First-principles data

compound	space group	case	theory	result
tetragonal AgCs5Cl4	I4/mmm	under uniaxial strain of +0.8% in the [001] direction	r2SCAN+SOC	energy relative to the unstrained cell 0.240 meV/atom; uniaxial stress, positive in tension 0.210 GPa
tetragonal ordered MgS0.4Te0.6	I-4m2	applied [110]–[001] shear of +1.8%	r2SCAN meta-GGA	energy relative to the unstrained cell 0.619 meV/atom; shear stress 0.383 GPa
4H-SiC	P63mc	+0.8% uniaxial strain along [11-20]	PET-OMAD-S+D3(BJ) (machine-learned potential)	energy relative to the unstrained cell 0.911 meV/atom; uniaxial stress, positive in tension 3.583 GPa
wurtzite MgTe	-	applied [11-20]–[1-100] shear of +1.5%	MACE-MPA-0 (machine-learned potential)	energy relative to the unstrained cell 0.270 meV/atom; shear stress 0.168 GPa
cubic CsCdCl3	Pm-3m	+3% biaxial strain in the (001) plane	BLYP	energy relative to the unstrained cell 8.559 meV/atom; mean in-plane stress, positive in tension 1.315 GPa
orthorhombic ordered BaS0.25Se0.75	Cmmm	-1.2% biaxial strain parallel to (100)	PET-OMAD-S+D3(BJ) (machine-learned potential)	energy relative to the unstrained cell 2.474 meV/atom; mean in-plane stress, positive in tension -1.014 GPa
trigonal Ba3OS2	P-3m1	under uniaxial strain of +1.6% in the [1-100] direction	DFT-LDA	energy relative to the unstrained cell 0.985 meV/atom; uniaxial stress, positive in tension 0.785 GPa
InGa3AlN5	R3m	+1.6% biaxial strain in the (0001) plane, other dimensions held	r2SCAN meta-GGA	energy relative to the unstrained cell 8.231 meV/atom; mean in-plane stress, positive in tension 6.641 GPa
trigonal Sn2Ge3C	P3m1	+2.4% biaxial strain parallel to (10-10)	MACE-MPA-0 (machine-learned potential)	energy relative to the unstrained cell 7.827 meV/atom; mean in-plane stress, positive in tension 2.258 GPa
tetragonal ordered Ge0.125Si0.875	I-42m	+1% biaxial strain parallel to (001)	r2SCAN meta-GGA	energy relative to the unstrained cell 2.229 meV/atom; mean in-plane stress, positive in tension 1.758 GPa
orthorhombic BiInO4	Cmmm	+1.5% biaxial strain in (001), no Poisson relaxation	GGA-PBEsol	energy relative to the unstrained cell 5.404 meV/atom; mean in-plane stress, positive in tension 4.129 GPa
rhombohedral AlGa3P2As2	R3m	+3% biaxial strain parallel to (11-20)	r2SCAN+D3(BJ)-ATM	energy relative to the unstrained cell 20.80 meV/atom; mean in-plane stress, positive in tension 5.017 GPa